Relaxed structures from a DFT study of an extra O atom in amorphous W36Si14N50

They can include metastable forms, forms that only their symmetry keeps from distorting, and reference structures, such as a clean host or a free molecule. Many lattices were held, and may come from another functional. Learned potentials proposed many of the starting structures, and made any amorphous part.

A cell of the glass with one added O atom (56 N, 1 O, 16 Si and 40 W atoms), relaxed in r2SCAN:
113
Lattice="11.1894 -0.1952 -0.0939 -0.1987 10.7981 0.0193 -0.0931 0.0174 11.0922" pbc="T T T"
W 8.984 2.688 0.049
N 2.634 7.916 0.038
N 5.182 2.014 0.061
Si 2.661 9.642 0.408
W 10.582 5.146 0.676
W 8.904 7.472 0.665
N 6.374 4.623 0.867
N 4.278 10.052 0.949
W 1.554 3.772 0.997
N 3.123 5.14 1.061
N 9.677 9.196 1.189
Si 6.019 3.002 1.281
N 10.741 3.127 1.304
Si 4.328 6.393 1.406
N 1.369 9.964 1.434
Si 8.701 10.594 1.414
N 7.507 2.193 1.636
W 1.765 6.585 1.928
N 10.633 6.808 1.87
N 7.462 6.958 2.015
W 0.114 8.901 2.184
N 7.224 10.024 2.221
W 5.324 10.178 2.526
W 9.19 2.907 2.603
N 9.461 0.759 2.748
N 5.307 3.547 2.822
N 1.948 3.107 2.905
W 6.437 5.435 2.885
W 3.52 4.496 3.032
W 9.08 6.084 3.05
W 0.266 4.408 3.23
N 5.351 0.983 3.337
N 8.1 4.318 3.343
W 7.489 0.971 3.554
N 2.089 7.641 3.719
W 7.152 8.379 3.866
W 4.053 6.865 3.965
N 4.996 8.977 3.954
N -0.029 9.349 4.085
N 6.015 6.739 4.321
N 10.748 5.71 4.393
N 10.175 3.057 4.519
W 5.465 2.569 4.646
W 9.331 10.299 4.581
Si 1.453 8.819 4.813
W 2.228 3.318 4.919
W 1.645 5.912 4.93
N 7.292 10.111 4.929
W 9.929 7.501 5.045
Si 10.722 1.502 5.134
N 6.5 4.243 5.221
N 2.697 9.936 5.204
N 1.22 1.533 5.272
W 8.174 3.202 5.282
N 3.776 1.833 5.39
W 7.506 6.123 5.507
Si 4.337 9.391 5.524
Si 2.604 0.668 5.798
Si 3.841 4.98 5.752
N 0.984 7.792 6.127
N 4.155 7.78 6.095
W 7.02 0.899 6.217
W 10.116 4.811 6.156
N 9.829 9.29 6.244
N 0.873 4.26 6.291
W 7.885 8.631 6.417
N 5.125 10.361 6.685
N 8.552 1.954 6.925
Si 5.398 6.937 7.049
W 9.909 0.365 7.214
W 3.806 2.787 7.24
W 5.849 4.402 7.17
W 0.929 2.348 7.327
N 8.071 5.032 7.278
N 5.839 2.19 7.372
N 2.498 0.906 7.513
N 10.748 6.195 7.61
W 2.593 7.453 7.56
W 10.668 8.213 7.674
N 6.27 8.234 7.985
N 8.778 7.735 8.158
Si 5.16 9.632 8.245
O 7.843 10.5 8.195
W 3.591 5.318 8.329
W 0.697 4.882 8.352
W 9.507 2.862 8.473
N 2.348 3.577 8.509
N 3.824 8.685 8.749
W 1.173 10.42 8.706
W 9.202 5.673 8.753
N 1.189 8.378 8.816
N 10.412 10.063 8.843
Si 7.467 7.853 9.235
W 5.825 2.653 9.289
N 5.459 4.625 9.343
N 7.644 2.6 9.385
N 5.885 -0.04 9.538
W 2.3 1.855 9.583
W 10.691 1.116 9.813
Si 7.479 10.485 9.828
Si 3.768 7.397 9.925
N 7.604 6.366 10.083
N 3.021 0.019 10.166
N 9.298 4.279 10.154
W 0.953 6.894 10.284
N 0.789 4.893 10.406
N 10.219 6.883 10.39
N 7.593 8.925 10.502
Si 6.147 5.605 10.597
Si 4.665 0.404 10.717
N 8.757 0.591 10.881
N 1.046 2.248 10.929
N 5.021 6.889 11.017
